Computed values

cubic CdTe (110) grown on tetragonal BaSrTi2O6 (100) [perovskite (110)] by r2SCAN+rVV10 with HSE06 band edges -> VBO (CdTe relative to BaSrTi2O6) 2.32 eV, CBO (CdTe relative to BaSrTi2O6) 0.304 eV
cubic Sr3BiN (110) grown on monoclinic ZrS3 (001) by r2SCAN+rVV10 with HSE06 band edges -> VBO (Sr3BiN relative to ZrS3) 1.83 eV, CBO (Sr3BiN relative to ZrS3) 0.586 eV
cubic Mg2Sn (110) grown on tetragonal CuGaS2 (110), fit 3 by r2SCAN+rVV10 with HSE06 band edges -> VBO (Mg2Sn relative to CuGaS2) 1.26 eV, CBO (Mg2Sn relative to CuGaS2) -0.887 eV
cubic InP (110) grown on SiO2 (100) (I-42d) by r2SCAN+rVV10 with HSE06 band edges -> VBO (InP relative to SiO2) 3.95 eV, CBO (InP relative to SiO2) -2.49 eV